DFT results

vdW-DF3-opt2 run on ordered CaSe₀.₅Te₀.₅ (P6̄m2) (remark: without LO-TO splitting) finished: highest-frequency Γ mode without LO–TO splitting = 219 cm-1
DFT (r2SCAN) run on ordered In₀.₅Al₀.₅P₀.₅As₀.₅ (Pmm2) (remark: without LO-TO splitting) finished: highest-frequency Γ mode without LO–TO splitting = 413 cm-1
DFT (r2SCAN) run on GaCd₂AgSe₄ (I4̄) (remark: doubtful) finished: average ε∞ = 7.291, zero-frequency electronic refractive index (directional average) = 2.700
PBEsol+U+D3(BJ)-ATM run on vanadium oxyphosphate (VPO₅) (P4/nmm) finished: lowest Γ-point phonon frequency excluding acoustic modes (imaginary reported as negative) = -27.39 cm-1
DFT (PBEsol) run on ordered PbSe₀.₈Te₀.₂ (R3̄m) (remark: without LO-TO splitting) finished: highest-frequency Γ mode without LO–TO splitting = 144 cm-1
optPBE-vdW run on In₃AgAs₂S₂ (P4̄m2), at p = 1.5 GPa (remark: without LO-TO splitting) finished: highest-frequency Γ mode without LO–TO splitting = 276 cm-1
DFT (r2SCAN) run on Mg4SiGeO8 (P3m1) finished: static εr = 7.8
WC run on InPtMg (I4mm) finished: volume per atom = 18.0 Å^3/atom
DFT (PBEsol) run on AuInTe4 (C2/m), -1.5% biaxial strain in the (001) plane finished: electronic density of states near the Fermi level (within about 0.2 eV) = 0.500 states/eV per atom, strain energy Es = 5.521 meV atom⁻¹, average in-plane stress (tensile positive) = -2.171 GPa
SOGGA run on BiAlTe3 (P21/m) finished: enthalpy of formation = -0.17 eV/atom
DFT (PBEsol) run on MgTe (F-43m), +6.75% shear strain between [001] and [110] finished: static εr = 8.0; vs experiment: unstrained MgTe (β, wurtzite, P63mc): static permittivity = 6.1
DFT (PBEsol) run on ordered Sr₀.₅Ca₁.₅Zn (P4/mmm) finished: electronic density of states near the Fermi level (within about 0.2 eV) = 0.817 states/eV per atom, Hill-averaged shear modulus GH = 17.15 GPa, Hill Young's modulus EH = 41.71 GPa, c11 = 52.63 GPa, c12 = 8.16 GPa, c13 = 13.85 GPa